Simulation summary

Formula; Case; Theory; Remark; Result
a-InGaZnO (In:Ga:Zn = 1:4:1); Ga atom (bonded to 6 O at 1.92 to 2.12 Å), defect-free, quenched sample 7; r2SCAN with semicore states; "such values missed their lab check; a learned potential made the glass; the sign means little, as η is near 1"; ⁷¹Ga quadrupolar coupling constant C_Q -9.8 MHz
non-crystalline Ga-Zn oxide of metal composition Ga:Zn = 2:1; Ga atom (bonded to 4 O at 1.83 to 1.86 Å), defect-free, quenched sample 5; LAK on r2SCAN geometries; "such values missed their lab check; a learned potential made the glass"; ⁷¹Ga quadrupolar coupling constant C_Q -7.6 MHz
non-crystalline In-Ga oxide of metal composition In:Ga = 1:5; "Ga atom (bonded to 5 O; 2.52 Å from the defect) at interstitial H (charge +1; as a hydroxyl; nearest metals Ga at 2.4 Å, Ga at 2.5 Å, Ga at 2.9 Å, In at 3.0 Å and Ga at 3.1 Å)"; LAK on r2SCAN geometries; "such values missed their lab check; a learned potential made the glass; includes a lasting rearrangement of the glass"; ⁷¹Ga quadrupolar coupling constant C_Q 22.2 MHz
non-crystalline In-Ga oxide of metal composition In:Ga = 1:2; "Ga atom (bonded to 4 O; 2.99 Å from the defect) at an O vacancy holding two H (charge +2; as one H on metal and a hydroxyl; the missing O was bonded to 2 In and 1 Ga; nearest metals Ga at 1.9 Å, In at 2.7 Å, Ga at 3.0 Å, Ga at 3.2 Å and In at 3.4 Å)"; HSE06 on r2SCAN geometries; "such values missed their lab check; a learned potential made the glass"; ⁷¹Ga quadrupolar coupling constant C_Q 24.5 MHz
amorphous Ga2O3; Ga atom (bonded to 4 O at 1.81 to 1.92 Å) (the higher in coupling of 2 such), defect-free, quenched sample 8; r2SCAN with semicore states; "such values missed their lab check; a learned potential made the glass"; ⁷¹Ga quadrupolar coupling constant C_Q 33.8 MHz
amorphous In-Ga oxide (In:Ga = 1:1); "Ga atom (bonded to 4 O; 3.05 Å from the defect) at an O vacancy holding two H (charge +2; as one H on metal and a hydroxyl; the missing O was bonded to 3 Ga; nearest metals Ga at 1.9 Å, Ga at 2.0 Å, Ga at 2.4 Å, In at 3.3 Å and Ga at 3.3 Å)"; HSE06 on r2SCAN geometries; "such values missed their lab check; a learned potential made the glass"; ⁷¹Ga quadrupolar coupling constant C_Q 12.7 MHz
a-InGaZnO (In:Ga:Zn = 2:3:1); Ga atom (bonded to 4 O at 1.86 to 1.90 Å), defect-free, quenched sample 5; r2SCAN with semicore states; "such values missed their lab check; a learned potential made the glass; the sign means little, as η is near 1"; ⁷¹Ga quadrupolar coupling constant C_Q 14.2 MHz
amorphous InGaZnO4 of low density (5.24 g/cm³); "Ga atom (bonded to 4 O; 3.41 Å from the defect) at an O vacancy with one H 2.6 Å away (charge -1; as H on metal; the missing O was bonded to 2 In and 2 Zn; the metals nearest to the vacant site are In at 1.6 Å, In at 2.0 Å, Zn at 2.2 Å, Zn at 2.3 Å and Ga at 3.4 Å)"; HSE06 on r2SCAN geometries; "such values missed their lab check; a learned potential made the glass; metals trap two of the electrons, and in HSE06 such forms are almost never as stable as charge +1"; ⁷¹Ga quadrupolar coupling constant C_Q 24.2 MHz
amorphous Ga-Zn oxide (Ga:Zn = 5:1); "Ga atom (neighbours O at 1.80, 1.81, 1.84 and 1.89 Å; nearest metal Ga at 3.13 Å; 2.36 Å from the defect) at interstitial H (charge +1; as a hydroxyl; nearest metals Ga at 2.4 Å, Zn at 2.5 Å, Zn at 2.5 Å, Ga at 2.6 Å and Ga at 2.8 Å)"; r2SCAN meta-GGA; "such values missed their lab check; a learned potential made the glass"; "⁷¹Ga quadrupolar coupling constant C_Q 17.2 MHz; asymmetry ηQ of the quadrupole coupling tensor 0.45"
a-InGaZnO (In:Ga:Zn = 3:2:1); "Ga atom (bonded to 4 O; 3.69 Å from the defect) at an O vacancy (charge +2; the missing O was bonded to 1 In and 2 Ga; nearest metals In at 1.9 Å, Ga at 2.2 Å, Ga at 2.7 Å, Ga at 3.4 Å and Ga at 3.5 Å)"; HSE06 on r2SCAN geometries; "such values missed their lab check; a learned potential made the glass; includes a lasting rearrangement of the glass"; ⁷¹Ga quadrupolar coupling constant C_Q -26.3 MHz
a-InGaZnO (In:Ga:Zn = 1:3:2); "Ga atom (bonded to 4 O; 3.52 Å from the defect) at interstitial H (charge -1; as H on metal; nearest metals Ga at 1.8 Å, Zn at 1.8 Å, Zn at 2.8 Å, In at 2.9 Å and Ga at 3.1 Å)"; r2SCAN meta-GGA; "such values missed their lab check; a learned potential made the glass; usually not the lowest form at this charge"; "⁷¹Ga quadrupolar coupling constant C_Q -13.4 MHz; asymmetry ηQ of the quadrupole coupling tensor 0.39"
amorphous In-Ga oxide (In:Ga = 2:1); Ga atom (bonded to 5 O at 1.90 to 2.00 Å), defect-free, quenched sample 7; LAK on r2SCAN geometries; "such values missed their lab check; a learned potential made the glass"; ⁷¹Ga quadrupolar coupling constant C_Q 10.4 MHz
amorphous Ga-Zn oxide (Ga:Zn = 1:1); "Ga atom (with a share of the trapped electrons; neighbours O at 1.82 and 1.89 Å; nearest metal Ga at 2.43 Å; 1.2 Å from the defect) at an O vacancy (charge 0; the missing O was bonded to 2 Ga and 1 Zn; nearest metals Ga at 1.2 Å, Ga at 1.7 Å, Zn at 2.7 Å, Ga at 3.1 Å and Zn at 3.3 Å)"; r2SCAN meta-GGA; "such values missed their lab check; a learned potential made the glass"; "⁷¹Ga quadrupolar coupling constant C_Q 54.1 MHz; asymmetry ηQ of the quadrupole coupling tensor 0.70"